First-principles data

LDA gives lead(II) sulfide (11-20) (P63/mmc) (10.2 Å film) an electron work function of 4.49 eV. Measurements on PbS (Fm-3m) find a work function of 4.8 eV. r²SCAN+D4 predicts that AlCu2Ba (0 1 0) (Pmmn) (13.9 Å film) has an electron work function of 3.36 eV. HSE06 predicts that Mo2V (0 1 0) (Cmcm) (6.5 Å film) has an electron work function of 4.77 eV. HSE03+SOC gives the (110) surface of HfTi2C2N (I4mm) (6.6 Å film) an electron work function of 3.45 eV. PBEsol predicts that FeMn4Ta5 (1 0 1) (P4/mmm) (8.9 Å film) (remark: doubtful) has an electron work function of 4.23 eV. PBEsol gives the (10-10) surface of ScNiSn (P-62m) (18.5 Å film) an electron work function of 3.78 eV. SCAN+rVV10 gives a (11-20) surface slab of Ni2TaP2 (about 15 Å thick (on the ordered crystal's own axes)) an electron work function of 4.86 eV. TM predicts that the (001) surface of Ti2Mo (I4/mmm) (4.7 Å film) has an electron work function of 3.58 eV.